Calculated properties

formula & space group & functional & elastic shear modulus [GPa] & tensile modulus [GPa] \\
\hline
VW$_{2}$O$_{6}$ & P4$_{2}$/mnm & r2SCAN & 128 & 332 \\